Calculated properties

RPBE//rev-vdW-DF2 predicts that CH$_3$C(CH)CH$_3$* → CH$_3$C(C)CH$_3$* + H* on Al/Co-terminated CoAl(110) (remark: the top lies below the separated reactants or products) has an activation barrier from the adsorbed reactant of -0.04 eV. rev-vdW-DF2 predicts that the ring opening of cyclic C6* to a C6* chain on the Rh(211) surface (chain-C6: a chain of bare carbon atoms, ring-C6: a ring of bare carbon atoms) (remark: this method missed its lab check) has an activation barrier from the adsorbed reactant of 0.70 eV.